DFT results

r2SCAN, from the optical spectrum predicts that NbNi3 [Pmmn, #59] has an intraband plasma frequency of 3.50 eV.
r2SCAN, from the optical spectrum predicts that Sr2Zn3Ge [Pmm2, #25] (wavelength: 1000, thickness: 10) has an intraband plasma frequency of 4.07 eV.
r2SCAN, from the optical spectrum gives Pt3Pb2Te2 [Pmmn] an intraband plasma frequency of 3.01 eV.
r2SCAN, from the optical spectrum predicts that Tm2Ta2C3 [C2/m, #12] has an intraband plasma frequency of 3.41 eV.
r2SCAN, from the optical spectrum gives BiSc4Te3 [P6_3/mmc, #194] an intraband plasma frequency of 2.84 eV.
r2SCAN+rVV10, from the optical spectrum predicts that Ti3Sn [Pm-3m] has an intraband plasma frequency of 3.47 eV.
r2SCAN, from the optical spectrum predicts that Hf4PdCu [P4/mmm] has an intraband plasma frequency of 3.60 eV.
r2SCAN, from the optical spectrum predicts that Sc4RhIn [F-43m, #216] has an intraband plasma frequency of 1.05 eV.
r2SCAN, from the optical spectrum gives Ti2NbO6 [P-31m, #162] an intraband plasma frequency of 1.82 eV.
r2SCAN, from the optical spectrum predicts that Ni5Ge3 [C2/c, #15] has an intraband plasma frequency of 3.51 eV.
r2SCAN+rVV10, from the optical spectrum gives Co4Ni3 [P6_3/m, #176] an intraband plasma frequency of 6.26 eV.
r2SCAN, from the optical spectrum gives Sc2HCl2 [C2/m, #12] an intraband plasma frequency of 1.29 eV.
r2SCAN, from the optical spectrum gives HfPd [Cmcm, #63] an intraband plasma frequency of 3.61 eV.
r2SCAN, from the optical spectrum gives Zr4Os2N [Fd-3m, #227] an intraband plasma frequency of 1.64 eV.
r2SCAN, from the optical spectrum gives MnFeSn4 [I422, #97] an intraband plasma frequency of 3.02 eV.